According to r2SCAN meta-GGA, Au substituting for Ag in Ba2RhAgN (space group P4/mmm) (1 in 6) has an a-axis length of 5.766 Å, a lattice parameter c of 3.798 Å, an avg. dopant–NN distance (8 neighbors) of 3.424 Å and a ΔV/V (per-atom volumes) of -0.221 %.
According to DFT-LDA, Ca2CuAgCoO2S2 (space group I-4m2) has a near-Fermi-level density of states (DOS, window half-width ≈ 0.4 eV) of 0.416 states/eV per atom and a spin polarization near the Fermi level of -74.86 %.